Computed values

| crystal | space group | system | experimental value | functional | result |
|---|---|---|---|---|---|
| AuNaS3 | C2/c | - | - | HSEsol | theoretical minimum direct band gap 2.714 eV; hole effective mass (harmonic mean over directions) 1.097 m_0 |
| H | I4/mmm | at 2 GPa | H2 (solid, P63/mmc) at ambient pressure: band gap = 15.0 eV (solid molecular hydrogen) | r2SCAN+D3(BJ) | theoretical minimum direct band gap 9.222 eV |
| GaSnAgF6 | P312 | under 10 GPa pressure | - | DD-r2SCANH | theoretical minimum direct band gap 5.207 eV |
| MgHg2ZnTe4 | P3m1 | - | - | HSE06 | theoretical minimum direct band gap 0.860 eV |
| NaSiH | P21/m | - | - | HSE06 | theoretical minimum direct band gap 1.046 eV |
| Rb2HfCl6 (rubidium hafnium chloride) | P-3m1 | - | - | HSE06 | theoretical minimum direct band gap 5.429 eV |
| Ca3PBr3 | Pm-3m | -0.5% uniaxial strain along [001] | - | HSE06 | theoretical minimum direct band gap 2.487 eV |
| SnHf3O8 | I-42m | (001) biaxial strain, ε_∥ = +3.6%, ε_⊥ = 0 | - | DD-RSH-CAM | theoretical minimum direct band gap 6.030 eV |